At the DD-r2SCANH level, MgSiO3 post-perovskite (Cmcm) (+2% uniaxial strain along [010], other dimensions held) shows a calculated minimum vertical band gap of 8.729 eV. In the lab, unstrained MgSiO3 (enstatite, Pbca) shows a band gap of 8.8 eV (300 K, normal-incidence specular reflectance). According to DD-r2SCANH, rucklidgeite (PbBi$_{2}$Te$_{4}$) (R-3m, no. 166) has a calculated minimum vertical band gap of 0.986 eV. According to DD-RSH-CAM, LiTaIrIn (F-43m) has a calculated minimum vertical band gap of 1.715 eV. At the DFT (PBEsol) level, ZrSSe (P2$_{1}$/m, no. 11) shows a calculated minimum vertical band gap of 0.732 eV. According to DFT (PBEsol), TiO$_{2}$ (Pna2$_{1}$, no. 33) (+2% uniaxial strain along [010]) has a calculated minimum vertical band gap of 3.298 eV. As measured, unstrained TiO2 (anatase, I41/amd) has a smallest direct gap of 3.5 eV. According to hybrid DFT (HSE06), CuBC$_{4}$N$_{4}$ (P-43m, no. 215) (-2.4% biaxial strain in the (001) plane, other dimensions held) has a calculated minimum vertical band gap of 5.059 eV. At the AM05 level, MgCd4SSe4 (Imm2) shows a calculated minimum vertical band gap of 0.890 eV. According to hybrid DFT (HSE06), Ba2MgS2I2 (I4/mmm) has a calculated minimum vertical band gap of 3.612 eV. At the hybrid DFT (HSE06) level, LaO6SbSn (P312) shows a calculated minimum vertical band gap of 5.178 eV. According to DFT (r2SCAN), B$_{5}$N$_{2}$P$_{2}$As (I-4m2, no. 119) (at 2.5 GPa) has a calculated minimum vertical band gap of 0.451 eV. According to DD-RSH-CAM, In$_{3}$AlP$_{3}$As (Amm2, no. 38) (+1.2% biaxial strain in the (010) plane) has a calculated minimum vertical band gap of 1.498 eV. According to DFT (PBEsol), HgBe3S3Se (R3m) (-2% uniaxial strain along [11-20]) has a calculated minimum vertical band gap of 1.144 eV. At the evGW0@PBEsol level, CaMg3Se4 (Cm) (at 1 GPa) shows a calculated minimum vertical band gap of 3.182 eV. According to DD-r2SCANH, wurtzite ZnS (P6$_{3}$mc, no. 186) (at 2 GPa) has a calculated minimum vertical band gap of 4.032 eV. In the lab, ZnS (2H, P63mc) at ambient pressure shows a band gap of 3.91 eV (2 K, gap at Gamma). According to hybrid DFT (HSE06), Ba$_{2}$Ag$_{2}$S$_{2}$Se (C2/m, no. 12) has a calculated minimum vertical band gap of 2.036 eV. At the hybrid DFT (HSE06) level, chalcopyrite CuInS2 (I-42d) (at 4.5 GPa) shows a calculated minimum vertical band gap of 1.361 eV. In the lab, CuInS2 (chalcopyrite, I-42d) at ambient pressure shows a band gap of 1.55 eV (direct).